{"formula": "SnGe9", "sg": "Cm", "case": "V_{Ge}^0 center (site 2 of 9), 30-atom cell, Sn-rich growth conditions", "xc": "PET-OMat-S (machine-learned potential)", "E_f [eV]": 1.44}
{"formula": "Ga7As3Sb4", "sg": "P1", "case": "neutral Ga vacancy (site 4 of 7), 28-atom cell, from the pure elements", "xc": "PET-MAD-S 1.6+D3(BJ) (machine-learned potential)", "E_f [eV]": 2.43}
{"formula": "BiSc2O4Cl", "sg": "P4/mmm", "case": "V_{Bi}^0 center, 32-atom cell, chemical potentials of the pure elements", "xc": "PBEsol", "E_f [eV]": 5.39}
{"formula": "Ga5In3N8", "sg": "P3m1", "case": "V_{Ga}^0 center (site 1 of 5), 48-atom cell, chemical potentials of the pure elements", "xc": "r²SCAN", "E_f [eV]": 6.89}
{"formula": "InAl3PAs3", "sg": "Pm", "case": "P_{i}^0 center, 32-atom cell, chemical potentials of the pure elements", "xc": "SevenNet-0 (machine-learned potential)", "E_f [eV]": 1.68}
{"formula": "alpha-Sn", "sg": "Fd-3m", "case": "neutral Sn vacancy, 32-atom cell, from the pure elements", "xc": "PBEsol", "remark": "doubtful", "E_f [eV]": 1.87, "experiment": "Sn (I41/amd): vacancy formation energy 0.51 eV (single-vacancy assignment uncertain)"}
{"formula": "Ti2CuAl", "sg": "P4/mmm", "case": "neutral Cu-on-Ti antisite (next to 8 Al and 4 Ti), 32-atom cell, from the pure elements", "xc": "PET-OMat-S (machine-learned potential)", "E_f [eV]": 0.67}
{"formula": "PdPtSe2S2", "sg": "P21/c", "case": "Se_{S}^0 center, 24-atom cell, chemical potentials of the pure elements", "xc": "PET-OMat-S (machine-learned potential)", "remark": "doubtful: it includes the strain energy of another functional's geometry", "E_f [eV]": 0.06}
{"formula": "TaZrB2", "sg": "R-3m", "case": "Zr_{Ta}^0 center, 28-atom cell, chemical potentials of the pure elements", "xc": "PET-OMat-S (machine-learned potential)", "E_f [eV]": 0.77}
{"formula": "GaIn2P3", "sg": "P3m1", "case": "V_{P}^0 center (site 6 of 6), 36-atom cell, chemical potentials of the pure elements", "xc": "PBEsol", "E_f [eV]": 3.19}
{"formula": "PdKCsBr4", "sg": "Pmmm", "case": "V_{Pd}^0 center, 28-atom cell, chemical potentials of the pure elements", "xc": "PET-OMat-S+D3(BJ) (machine-learned potential)", "E_f [eV]": 2.36}
{"formula": "half-Heusler LuNiSb", "sg": "F-43m", "case": "neutral Ni vacancy, 24-atom cell, from the pure elements", "xc": "PET-OMat-S (machine-learned potential)", "E_f [eV]": 0.80}
{"formula": "Al2O3", "sg": "R3m", "case": "V_{O}^0 center (site 2 of 3), 35-atom cell, Al-rich growth conditions", "xc": "PBE", "E_f [eV]": 1.54}
{"formula": "InSb3S6", "sg": "Cm", "case": "neutral S vacancy (site 2 of 6), 30-atom cell, from the pure elements", "xc": "r2SCAN+D4", "remark": "doubtful: it includes the strain energy of another functional's geometry", "E_f [eV]": 1.59}
{"formula": "Nb3TaP4", "sg": "Pm", "case": "V_{Nb}^0 center (site 2 of 3), 32-atom cell, chemical potentials of the pure elements", "xc": "PET-OMat-S (machine-learned potential)", "E_f [eV]": 2.49}
{"formula": "fcc Cu", "case": "V_{Cu}^0 center, 27-atom cell, chemical potentials of the pure elements", "xc": "r²SCAN", "E_f [eV]": 1.05, "experiment": "Cu (Fm-3m): vacancy formation energy 1.28 eV (monovacancy)"}
{"formula": "Al3Pd2", "sg": "C2/m", "case": "Al_{Pd}^0 center, Al-rich chemical potentials, 30 atoms per supercell, biaxial ε_∥ = -1.5% in (11-20)", "xc": "PET-OMat-S (machine-learned potential)", "E_f [eV]": 0.23}
{"formula": "TiSnS3Se", "sg": "P3m1", "case": "neutral Sn-on-Ti antisite, 24-atom cell, from the pure elements", "xc": "PET-OMat-S (machine-learned potential)", "remark": "doubtful: it includes the strain energy of another functional's geometry", "E_f [eV]": 3.23}
{"formula": "BiSbTe3", "case": "Bi_{Te}^0 center (next to 2 Bi and 1 Sb) in a sheet, 20-atom cell, chemical potentials of the pure elements", "xc": "MACE-MPA-0 (machine-learned potential)", "E_f [eV]": 0.69}
{"formula": "diamond cubic Si", "sg": "Fd-3m", "case": "neutral Si vacancy, 54-atom cell, from the pure elements", "xc": "spline MEAM (force field)", "E_f [eV]": 3.83, "experiment": "Si (Fd-3m): vacancy formation energy 3.6 eV (EPR)"}
{"formula": "Zr3HfN4", "sg": "Imm2", "case": "V_{Hf}^0 center, 32-atom cell, chemical potentials of the pure elements", "xc": "PET-MAD-S 1.6 (machine-learned potential)", "E_f [eV]": 4.50}
{"formula": "TiTaSe4", "sg": "P-6m2", "case": "Ti_{Ta}^0 center, 24-atom cell, chemical potentials of the pure elements", "xc": "PET-OMat-S (machine-learned potential)", "remark": "doubtful: it includes the strain energy of another functional's geometry", "E_f [eV]": -0.47}
{"formula": "NbSiC2", "sg": "P63mc", "case": "H_{i}^0 center, 32-atom cell, chemical potentials of the pure elements", "xc": "PBE", "E_f [eV]": -0.14}
{"formula": "NbTaK2O6", "sg": "Fm-3m", "case": "V_{O}^0 center, 30-atom cell, chemical potentials of the pure elements", "xc": "MACE-MPA-0 (machine-learned potential)", "E_f [eV]": 5.02}